First-principles data

formula & space group & case & method & remark & result \\
\hline
(101̄5) twin grain boundary in WC-structured MoP & - & - & r²SCAN + Landauer transport & this method missed its lab check on pure metals' clean boundaries; a lower structure may exist; may not be converged & AR 1.79 fΩ m²; electron reflection coefficient R (mean) 56.7 %; areal Landauer conductance 0.3173 ×10¹⁵ S/m² \\
bare (111)-oriented copper surface & - & surface Cu atom (bonded to 9 Cu, and to O of the adsorbate; 0.1 Å above the adsorbate-free surface's top heavy atom) beside reacted SOCl2 (split into OS (on Cu) and 2 × Cl (on Cu)), coverage = 1.14/nm2 & PBEsol ΔSCF on r²SCAN+rVV10 geometries & other products may be lower & Cu 2p3/2 binding energy (referenced to the Fermi level, calibrated to one measured line) 932.52 eV; ΔBE(Cu 2p3/2) vs. the substrate peak -0.29 eV \\
the gas-phase abstraction Pt(acac)2 + OH → Pt(CH3C(O)CHC(CH2)O)(acac) + H2O & - & acac: acetylacetonate & PW6B95-D3(BJ)//ωB97X-D3(BJ) & the same calculation in ωB97M-V missed its lab check on activation energies & enthalpy of the doublet transition state relative to the separated reactants at 298 K -14.0 kJ/mol \\
Al₂O₃ & - & PKA on the Al sublattice, corundum lattice, 190-atom box at 0 K, struck atom with 6 bonds to O, knock-on direction tilted roughly 3° from [101̄0], 37° from heading straight at a bonded atom, Al atom 2.7 Å ahead lying 0.6 Å off the initial line of flight & r²SCAN molecular dynamics & this method missed its lab check in oxides; from the kinematics of one head-on collision with a free atom & kinematic threshold energy E_th of incident H ions for any lasting lattice damage 611 eV; kinematic threshold energy E_th of incident He ions for any lasting lattice damage 188 eV; kinematic threshold energy E_th of incident B ions for any lasting lattice damage 104 eV; kinematic threshold energy E_th of incident F ions for any lasting lattice damage 87.4 eV; kinematic threshold energy E_th of incident Ar ions for any lasting lattice damage 88.1 eV; kinematic threshold energy E_th of incident As ions for any lasting lattice damage 109 eV \\
beta-Si3N4 & P63/m & Nb on Si's site, net spin 0 μB at charge -3 and 1 μB at charge -4, in a metastable form at charge -3 & HSE & one charge is never the lowest (negative U); an unsure charge correction; such energies were too low in their lab check & Franck-Condon photoionization energy for electron release from charge -4 1.55 eV; vertical emission energy for radiative hole capture at charge state -4 4.22 eV; vertical excitation energy from the VBM to the defect level, initial charge state -3 5.72 eV \\
the gas-phase dissociative electron attachment e⁻ + C2F3I → CFICF⁻ + F & - & parent molecule: trifluoroiodoethylene & CCSD(T)//ωB97X-D3(BJ) & not checked against measurements & thermodynamic threshold energy at 0 K 2.66 eV \\
Al(CH₃)₃ adsorbed on Al-terminated RuAl(100) precovered with 16.7 F per nm² & - & slab area 1.07 × 10⁻¹⁴ cm² per cell & RPBE//rev-vdW-DF2 & the same calculation in rev-vdW-DF2 missed its lab check on clean surfaces; the surface itself rearranges; an adsorbed state may be short-lived; it binds differently on the clean surface & change in E_ads with respect to the pristine surface (positive = less strongly bound) 0.74 eV \\
gas-phase dissociative ionization e⁻ + SiMe(OEt)2 → SiMe(OEt)⁺ + OEt + 2 e⁻ & - & - & r²SCAN-D4//ωB97X-D3(BJ) & not checked against measurements; a structure keeps a stray imaginary mode & thermodynamic threshold energy at 0 K 10.92 eV \\